Calculated properties

r²SCAN run on V5AlC2 (Immm), (121) surface finished: specific surface energy = 2.66 J/m²
r2SCAN+rVV10 run on La3Bi2Se (#164) finished: calculated Eg = 0.00 eV
HSE run on monoclinic YO(OH) finished: calculated Eg (direct) = 5.84 eV, calculated E_gap with SO coupling = 5.78 eV
r2SCAN, intrinsic part, bands filled at 300 K run on Ba2Nb5O9 (#123) finished: collinear spin Hall conductivity from r2SCAN with spins parallel to the spin current = 14 ħ/e S/cm, r2SCAN SHC = -7 ħ/e S/cm
DD-r2SCANH with spin-orbit coupling run on half-Heusler TiPdSn finished: DD-r2SCANH minimum direct gap minus fundamental gap = 0.79 eV
Meep, on r2SCAN run on SrIr4B4 (#86) finished: wire-grid polarizer extinction ratio at 248 nm = 31.4 dB, WGP transmission T (λ = 248 nm) = 44 %
r2SCAN+rVV10 run on Ge2Se3 (#166) finished: phonon mean-free-path at a normalised accumulated thermal conductivity of 0.5 at 300 K (Peierls–Boltzmann equation, r²SCAN) = 9.4 nm, fractional four-phonon contribution to the inverse lifetime of heat-carrying phonons at 300 K from Boltzmann transport theory at the r2SCAN level = 6.0 %
HSEsol run on CuPt-ordered GaAlAs2 (R3m) finished: calculated Eg (direct) = 1.74 eV, calculated E_gap with SO coupling = 1.62 eV, ρ = 4.57 g cm⁻³, formation energy ΔEcp relative to the most competing phases = 3 meV/atom
r²SCAN run on BaPdSn3 (100) (#107) finished: specific surface energy = 0.62 J/m²
r²SCAN run on NaCl-type ThS finished: net spin moment = 0.00 Bohr magnetons per atom
r2SCAN+rVV10 run on Sc3ZrO (111) (#123) finished: E_vac − EF = 3.87 eV
r2SCAN+rVV10 run on NbCl4 (111) (#12) finished: specific surface energy = 0.23 J/m²